Computed values

PBEsol+DMFT at 600 K with a fixed double counting, paramagnetic predicts that Fe8Ga3SiV4 (Pm-3m) (double counting: fixed, bands: pbesol, kelvin: 600) has a DMFT-calculated electronic gap of the paramagnet of 0.0 eV, a DMFT quasiparticle mass enhancement m*/m_b of 1.62, a Sommerfeld constant per formula unit calculated within DMFT of 50.0 mJ/(mol K²), a largest PM-state long-lived site magnetic moment along one axis calculated with DMFT of 0.33 μB and a max. local √⟨m_z²⟩ (DMFT) of 1.78 μB.